Simulation summary

Crystal, Symmetry, Case, Method, Result, experimental value
Ta2WMoN4, "P3m1, #156", "W_Ta (q = 0) center (site 2 of 2), 32-site supercell, all Δμ = 0 relative to the elemental phases", SevenNet-l3i5 (machine-learned potential), ΔE_f 1.70 eV, -
strontium dioxide (SrO2), "Immm, #71", "(100) surface, 14.7-Å-thick slab", HISS, electron affinity χ 0.73 eV, -
Fe6CoNi5Pt2, Amm2, -, SevenNet-0 (machine-learned potential), formation energy per atom -0.01 eV/atom, -
Y2I2Cl, C2/m, -, RS-DDH, calculated widest gap in the density of states around E_F 1.169 eV; calculated energy gap between occupied and unoccupied states 1.169 eV, -
filled skutterudite EuFe4P12, -, "P_Fe (q = 0) center, 34 atoms per supercell", PBEsol, density of electronic states g(E) within roughly 0.4 eV on either side of the Fermi level 0.518 states/eV per atom; spin polarization P close to the Fermi level 69.71 %; net spin magnetic moment per cell 13.07 μB; maximum local spin moment 6.577 μB, -
ordered SnSe0.875S0.125, "P1, #1", -, r²SCAN+rVV10, average distance between Se and its 3 nearest neighbours 2.777 Å, -
In5GaP2As4, "P3m1, #156", "Ga_In (q = 0) center (site 2 of 5), 36-site supercell, all Δμ = 0 relative to the elemental phases", PET-OMat-S (machine-learned potential), ΔE_f -0.25 eV, -
Al3GaTeSeS2, "Pm, #6", -, HSE06, directional harmonic mean hole mass ⟨1/m_h*⟩⁻¹ 0.948 m₀, -
CaRuIrSi2, "I-4m2, #119", "(100) surface, 4.1-Å-thick slab", PBEsol, density of electronic states g(E) within roughly 0.2 eV on either side of the Fermi level 0.708 states/eV per atom, -
Cd2SSe, I-42d, "(110) surface, 4.2 Å film", r2SCAN, E_surf 0.35 J/m², -
TaVIr2Ge2, Pm, "neutral Ir vacancy (site 6 of 8), 48-atom cell", HSE06, "avg. 1NN radial relaxation around the defect (+ outward, − inward) -0.128 Å; greatest distance moved by any host atom 0.245 Å", -
orthorhombic calcium titanium trioxide, "Pnma, #62", "(001) surface, 5.3-Å-thick slab", r2SCAN, calculated E_gap 3.40 eV, "bulk CaTiO3 (perovskite, Pnma): band gap 3.49 eV (commercial sample)"